compound & case & theory & remark & result \\
\hline
bilayer of H-WSTe (S-W-Te from the bottom) on H-WSTe (Te-W-S from the bottom) in AbA BcB stacking & sites lettered from the bottom, anions in capitals & rev-vdW-DF2 in Quantum ESPRESSO on VASP's geometries & not checked against measurements; a Janus layer's step is sensitive to this code's pseudopotentials & electrostatic potential offset between vacuum plateaus (top minus bottom) -87.8 mV \\
theta-aluminum(III) oxide & substitutional hafnium on the aluminum site (HfAl), on the Al site with 6 O neighbours at a mean 1.93 Å, net spin 1 μB at charge 0 and 0 μB at charge -1 & DD-r2SCAN & such barriers missed their lab check, and real ones can be far lower & classical thermal barrier for electron capture from the 1D configuration-coordinate model, starting charge state 0 0.02 eV; Marcus-theory energy barrier to electron capture, initial charge 0 0.02 eV \\